Simulation summary

We ran DFT-LDA on Mg-Ti co-doped h-BN-like GaN (12.5% Mg, 12.5% Ti of cation sites), constrained to be planar (stress-free, Ga36Mg6Ti6N48 SQS supercell, one configuration) (remark: not checked against measurements) and found that its lattice constant a is 3.334 Å and its c is 4.525 Å.
We ran scalar-relativistic r2SCAN on an isolated Ba⁰–La⁰ atom pair (most stable electronic state found within the spin-unrestricted approach) and found that its twice the total spin projection (2S_z) at 0.35 Å is 3, its twice the total spin projection (2S_z) at 0.4 Å is 3, its twice the total spin projection (2S_z) at 0.45 Å is 1, its twice the total spin projection (2S_z) at 0.5 Å is 1, its twice the total spin projection (2S_z) at 0.6 Å is 1 and its twice the total spin projection (2S_z) at 0.7 Å is 1.
When the reaction O-H* + TiCl4 → O-TiCl3* + HCl on SiOCH, modeled as methylated amorphous SiO2 with 2.8 Si-CH3 and 1.4 OH per nm² (simulation cell cross-section 1.45 nm²) is calculated with r2SCAN+rVV10 (remark: one patch of a glass that a learned potential made; the slab may have a lower form), the d_Ti-O (new bond, product state) is 1.76 Å.
When CFCl2Br → CCl2Br + F (gas phase) is calculated with r2SCAN-D4//ωB97X-D3(BJ) (remark: not checked against measurements), the BDE(0 K) is 4.34 eV.
When the gas-phase dissociation Ta(NtBu)(OH)3 → Ta(NtBu)(OH)2 + OH is calculated with PBE0-D3(BJ)//ωB97X-D3(BJ) (remark: not checked against measurements), the BDE(0 K) is 5.32 eV.
When the reaction BH2* → BH* + H* (decomposition of an adsorbed fragment; the group's H moves to a surface Si atom that is three or more bonds from its site, and its B atom bonds to a surface Si atom that is two bonds from its site) at the two atoms of one dimer (Si-BH2 and Si-H) on Si(001)-2×1 surface with a single subsurface P atom beneath the reactive site, otherwise clean (periodic surface cell, 2.36 nm²) is calculated with HSE06-D3(BJ)//r2SCAN+rVV10 (remark: r2SCAN+rVV10 missed its lab check on barriers; its electronic state is in doubt; the surface rearranged as it relaxed), the activation energy is 1.39 eV and the reverse activation barrier Ea(rev) is 1.09 eV.
We ran r2SCAN+rVV10 on wurtzite Al0.67Sc0.33N with Y on 16.7% of the cation sites ((0001) film at 0% biaxial strain, one quasi-random Al24Sc16Y8N48 cell, single domain) (remark: not checked against measurements) and found that its e33 piezoelectric coefficient is 2.94 C m⁻², its e31 piezoelectric coefficient is -0.83 C m⁻², its e15 piezoelectric coefficient is -0.24 C m⁻² and its piezoelectric stress constant e31,f of a clamped thin film is -3.10 C m⁻².
We ran ωB97M-V//ωB97X-D3(BJ) on the gas-phase dissociative ionization e⁻ + SnMe3(tBu) → SnMe2(tBu) + CH3⁺ + 2 e⁻ (remark: not checked against measurements) and found that its thermodynamic threshold (T = 0 K) is 12.72 eV.